NaCrSe₂ in No. 164; HISS; calculated electronic band gap: 1.84 eV